formula, symmetry, theory, remark, result
W3S4Se2, "Cm, no. 8", r²SCAN+rVV10, doubtful, electron effective mass m* 0.52 m₀
Ge5Si7, "R3, no. 146", MACE-MPA-0 (machine-learned potential), -, c44 41.82 GPa